Ni8Au in #139 by GGA-PBEsol -> elastic stiffness constant C13 184.0 GPa, elastic stiffness constant C33 296.1 GPa, elastic stiffness constant C44 127.1 GPa, highest spin magnetic moment among all atomic sites 0.632 μ_B, VRH Poisson's ratio 0.320
SrCuGaSi2 in #119 by GGA-PBEsol -> density of states within about 0.4 eV of the Fermi energy 0.218 states/eV per atom
Y3LuS4Te2 in #5 by PET-OMat-S (machine-learned potential) -> Hill-averaged shear modulus GH 22.77 GPa, polycrystalline Young's modulus (Hill) 58.73 GPa, Γ-point frequency of the computational cell's topmost phonon branch 310.5 1/cm, excess enthalpy over a mechanical mixture of Immm Lu2S2Te and Immm Y2S2Te 1.157 meV per atom, VRH Poisson's ratio 0.289, polycrystalline P-wave velocity 4.099 km/s
ordered Ba0.5Sr0.5In2O4 in #6 by r²SCAN -> CBM effective mass 0.32 m₀
copper indium telluride in #122, bismuth-on-copper substitution (Bi(Cu)), 1 out of 8 by GGA-PBEsol (remark: doubtful) -> ΔE_sub 2.11 eV
CuSe2Cl in #14, 2D sheet, 1L by r2SCAN+D3(BJ) -> average nearest-neighbour interatomic distance 2.276 angstrom, vertical distance between the top and bottom atoms 2.864 angstrom, unit cell dimension a 4.848 angstrom, b-axis length 7.587 angstrom
BiSbAsP in #1 by GGA-PBEsol -> formation energy from the elements 0.03 eV atom⁻¹
ZrS2 in P63mc, Sb substituting for Zr, 1 in 8 by r2SCAN+D3(BJ) (remark: doubtful: the moment doesn't fit the electron count, so bands are partly filled on this k-mesh) -> net spin magnetisation per cell 0.556 μ_B, highest spin magnetic moment among all atomic sites 0.088 μ_B
orthorhombic silver indium diselenide, (010)-oriented surface, 12.8 Å thin film by HSE -> surface energy γ 0.28 J/m2
ordered TlOCl0.5Br0.5 in #25, 2D sheet, layer count 2 by MS1 (remark: doubtful) -> ionization potential (IP) 7.58 eV
Zr6Pb2O in P4/mnc, neutral O interstitial, 36-atom cell by GGA-PBEsol -> density of states within about 0.4 eV of the Fermi energy 0.736 states/eV per atom
Mg5CdS6, (010)-oriented slab, film thickness ~11 Å, {110}-oriented with respect to the parent cubic axes, Se in place of the outermost S by HSE12s -> calculated Eg^dir 1.806 eV
Rb3SbF6 in #146, zinc-on-antimony substitution (Zn(Sb)), 1 out of 4 by GGA-PBEsol -> average nearest-neighbor distance at the 6-coordinate dopant site 2.047 angstrom, relative change in mean atomic volume -4.207 %
Cs3IrF6 in #12, (010)-oriented surface, 12.8 Å thin film by optB88-vdW -> calculated Eg^dir 1.641 eV
TaW2MoP4 in #156, sulfur-on-phosphorus substitution (S(P)) (next to 3 Mo and 3 W), 1 out of 16 by MS-B86bl -> density of states within about 0.4 eV of the Fermi energy 0.408 states/eV per atom
BaPtPdIn2 in #129 by r²SCAN -> unit cell dimension a 4.796 angstrom, lattice parameter c 10.68 angstrom, ρ_calc 9.036 g cm⁻³, average nearest-neighbour interatomic distance 2.880 angstrom, smallest interatomic separation 2.706 angstrom